Computed values

O8SnSrV2 (P-3m1) | GGA-PBEsol | lowest zone-center optical phonon frequency (negative if imaginary) -53.83 cm⁻¹ | mean clamped-ion dielectric constant 3.690 | static refractive index n(0) averaged over directions 1.921 | Δn (ne − no) -0.074